Simulation summary

1. AuIn2Se (Cmc2_1): r2SCAN+rVV10 N_5d(EF) of Au in states/(eV·Au atom) 0.049, N_5s(EF) of In in states/(eV·In atom) 0.066, N_5p(EF) of In in states/(eV·In atom) 0.14, N_4p(EF) of Se in states/(eV·Se atom) 0.066
2. Ni4Au2Ge7 (C2/m): r2SCAN meta-GGA N_3d(EF) of Ni in states/(eV·Ni atom) 0.33, N_5d(EF) of Au in states/(eV·Au atom) 0.084, N_4s(EF) of Ge in states/(eV·Ge atom) 0.064, N_4p(EF) of Ge in states/(eV·Ge atom) 0.21
3. Ag9In2Bi (P4/mmm): r2SCAN meta-GGA N_4d(EF) of Ag in states/(eV·Ag atom) 0.044, N_5s(EF) of In in states/(eV·In atom) 0.097, N_5p(EF) of In in states/(eV·In atom) 0.54, N_6s(EF) of Bi in states/(eV·Bi atom) 0.029, N_6p(EF) of Bi in states/(eV·Bi atom) 0.52
4. Mg13Ga3 (Amm2): r2SCAN meta-GGA N_4s(EF) of Ga in states/(eV·Ga atom) 0.080, N_4p(EF) of Ga in states/(eV·Ga atom) 0.46
5. Pd31Si12 (P321): r2SCAN meta-GGA N_4d(EF) of Pd in states/(eV·Pd atom) 0.28, N_3p(EF) of Si in states/(eV·Si atom) 0.43
6. Ti3Rh2Zn (P4/mmm): r2SCAN meta-GGA N_3d(EF) of Ti in states/(eV·Ti atom) 1.21, N_4d(EF) of Rh in states/(eV·Rh atom) 0.69, N_3d(EF) of Zn in states/(eV·Zn atom) 0.017
7. Mg3WRh4 (P4/mmm): r2SCAN meta-GGA N_5d(EF) of W in states/(eV·W atom) 1.13, N_4d(EF) of Rh in states/(eV·Rh atom) 0.56
8. Pd3Ge2 (Cmcm): r2SCAN meta-GGA N_4d(EF) of Pd in states/(eV·Pd atom) 0.18, N_4s(EF) of Ge in states/(eV·Ge atom) 0.077, N_4p(EF) of Ge in states/(eV·Ge atom) 0.33
9. La2Ni3IrSi4 (P-4m2): r2SCAN meta-GGA N_5d(EF) of La in states/(eV·La atom) 0.67, N_4f(EF) of La in states/(eV·La atom) 0.077, N_3d(EF) of Ni in states/(eV·Ni atom) 0.35, N_5d(EF) of Ir in states/(eV·Ir atom) 0.48, N_3p(EF) of Si in states/(eV·Si atom) 0.31
10. Cr2C (Pnnm): r2SCAN meta-GGA N_3d(EF) of Cr in states/(eV·Cr atom) 0.39, N_2p(EF) of C in states/(eV·C atom) 0.059
11. Zr4AuZn3 (Pmm2): r2SCAN meta-GGA N_4d(EF) of Zr in states/(eV·Zr atom) 1.26, N_5d(EF) of Au in states/(eV·Au atom) 0.14, N_3d(EF) of Zn in states/(eV·Zn atom) 0.023
12. YAlSn2 (P4/mmm): r2SCAN meta-GGA N_4d(EF) of Y in states/(eV·Y atom) 0.44, N_3p(EF) of Al in states/(eV·Al atom) 0.24, N_5s(EF) of Sn in states/(eV·Sn atom) 0.055, N_5p(EF) of Sn in states/(eV·Sn atom) 0.29
13. BaAu2In (R-3m): r2SCAN meta-GGA N_5d(EF) of Ba in states/(eV·Ba atom) 0.50, N_5d(EF) of Au in states/(eV·Au atom) 0.082, N_5s(EF) of In in states/(eV·In atom) 0.061, N_5p(EF) of In in states/(eV·In atom) 0.88
14. InGa2Se4 (P-42m): r2SCAN+rVV10 N_5s(EF) of In in states/(eV·In atom) 0.35, N_5p(EF) of In in states/(eV·In atom) 0.13, N_4s(EF) of Ga in states/(eV·Ga atom) 0.25, N_4p(EF) of Ga in states/(eV·Ga atom) 0.12, N_4p(EF) of Se in states/(eV·Se atom) 0.19
15. La2Rh2Zn (P4/mbm): r2SCAN meta-GGA N_5d(EF) of La in states/(eV·La atom) 0.65, N_4f(EF) of La in states/(eV·La atom) 0.085, N_4d(EF) of Rh in states/(eV·Rh atom) 0.40, N_3d(EF) of Zn in states/(eV·Zn atom) 0.014
16. Y2RhGa6 (P-3m1): r2SCAN meta-GGA N_4d(EF) of Y in states/(eV·Y atom) 0.86, N_4d(EF) of Rh in states/(eV·Rh atom) 1.07, N_4s(EF) of Ga in states/(eV·Ga atom) 0.065, N_4p(EF) of Ga in states/(eV·Ga atom) 0.37